Computed values

formula & system & functional & remark & result \\
\hline
H-elimination step cyclo[C(CHO)CHCHCHCH]* → cyclo[C(CO)CHCHCHCH]* + H* on an Ir(100) slab & - & RPBE//rev-vdW-DF2 & - & energy barrier for the surface reaction from the adsorbed initial state 0.72 eV \\
HCOOH* → CHOH* + O* on Ru(0001) at a DMPD precoverage of 1.3 nm⁻² & 1.59 nm² cell, dmpd: 2,4-dimethylpentadienyl & r2SCAN+rVV10//rev-vdW-DF2 & the same calculation in rev-vdW-DF2 missed its lab check on clean surfaces' barriers & energy barrier for the surface reaction from the adsorbed initial state 0.61 eV \\
BH3* → BH2* + H* on acac-precovered Rh(111) (1.9 acac/nm²) & 1.57 nm² cell, acac: acetylacetonate & rev-vdW-DF2 & this method missed its lab check on clean surfaces' barriers & energy barrier for the surface reaction from the adsorbed initial state 0.09 eV; reverse activation energy relative to the separately adsorbed products 0.18 eV \\
BH3(ads) → BH2(ads) + H(ads) on Mo(321) at a N(CH3)2 precoverage of 3.6 nm⁻² & supercell area of 1.11 nm² & rev-vdW-DF2 & this method missed its lab check on clean surfaces' barriers & energy barrier for the surface reaction from the adsorbed initial state 0.01 eV; coverage-induced shift of the transition-state energy from its clean-surface value, both relative to the gas phase 0.19 eV \\